Simulation summary

We ran derived from our DFT code (r2SCAN) and from the RPA on formation and cohesion (on r2SCAN's orbitals) on GaAsO4 in C2221 and found that its excess of the RPA's formation energy over the functional's is -0.09 eV per atom.
When Cs2Pt3S4 in Fmmm, no. 69 is calculated with derived from our DFT code (r2SCAN) and from the RPA on formation and cohesion (on r2SCAN's orbitals), the excess of the RPA's formation energy over the functional's is 0.075 eV per atom.
When Co5Al6 in P-3m1, no. 164 is calculated with derived from our DFT code (r2SCAN) and from the RPA on formation and cohesion (on r2SCAN's orbitals), the excess of the RPA's formation energy over the functional's is 0.005 eV per atom.
We ran derived from VASP (r2SCAN) and from the RPA on formation and cohesion (on r2SCAN's orbitals) on Ni5Zn3 in Cmmm, no. 65 and found that its excess of the RPA's formation energy over the functional's is -0.023 eV per atom.
When CuSbS in Pnma, no. 62 is calculated with derived from VASP (r2SCAN) and from the RPA on formation and cohesion (on r2SCAN's orbitals), the excess of the RPA's formation energy over the functional's is -0.005 eV per atom.
We ran derived from VASP (r2SCAN) and from the RPA on formation and cohesion (on r2SCAN's orbitals) on SrNi2Ge2 in I4/mmm, no. 139 and found that its excess of the RPA's formation energy over the functional's is 0.044 eV per atom.
We ran derived from our DFT code (r2SCAN) and from the RPA on formation and cohesion (on r2SCAN's orbitals) on Zr6C3O2 in C2/m, no. 12 and found that its excess of the RPA's formation energy over the functional's is 0.015 eV per atom.
When wurtzite AlN in P63mc is calculated with derived from our DFT code (r2SCAN) and from the RPA on formation and cohesion (on r2SCAN's orbitals), the excess of the RPA's formation energy over the functional's is 0.021 eV per atom.